Calculated properties

HgZnCdSe3 [Cc]
functional: LDA
volume: 26.1 Å³/atom

CsHS [P2_1/m]
functional: PBEsol
volume: 29.5 Å³/atom

ordered Rb0.5K0.5AsF4 [C2]
functional: r2SCAN
volume: 17.8 Å³/atom

In3AsS3 [Cm]
functional: MACE-MPA-0+D3(BJ) (machine-learned potential)
volume: 27.4 Å³/atom

InGa3P2Sb2 [P3m1], +1.5% biaxial strain in the (0001) plane
functional: PET-OMat-S (machine-learned potential)
volume: 27.4 Å³/atom

ordered Ba1.5Sr0.5CdS3 [Cm]
functional: PET-OMat-S (machine-learned potential)
volume: 28.8 Å³/atom

LaCu2InO4 [P-3m1], +1.5% (0001) biaxial strain
functional: OFR2
volume: 16.2 Å³/atom

PdCu2Sn2 [P-6m2]
functional: PET-OMat-S (machine-learned potential)
volume: 18.6 Å³/atom

ordered WTe1.25Se0.75 [Cm]
functional: rVV10
volume: 24.7 Å³/atom

BeAg2Br4 [I-42m]
functional: M06-SX
volume: 28.7 Å³/atom

MgLaYAl [F-43m]
functional: rev-vdW-DF2
volume: 27.2 Å³/atom

ordered Ta0.5Nb0.5Si0.5Ge0.5 [Pmm2]
functional: r2SCAN
volume: 16.4 Å³/atom